Simulation summary

Task: estimate the ωB97M-V//ωB97X-D3(BJ) result for an intermediate of the gas-phase ligand exchange MoCp(CO)2(NO) + AlH3 → MoH(CO)2(NO) + AlH2Cp (total spin 0, having both the existing and the new bonds) (remark: not checked against measurements).
Answer: enthalpy at 298 K relative to the separated reactants -30.1 kJ/mol

Q: What does HSE06 (relaxed in HSE06) give for oxygen interstitial defect in amorphous In-Ga-Zn oxide of metal composition In:Ga:Zn = 2:3:1 (site with a peroxide configuration at q = 0, one O bonded to two In (2.10, 2.13 Å), the other to Ga (1.91 Å) and In (2.33 Å), E_F at the CBM, referenced to ½O2) (remark: a learned potential made the glass; not checked against measurements, and a related check on crystals missed; one site in one model; a lower form of another sort isn't counted)?
A: The formation energy (charge -1) is 0.45 eV.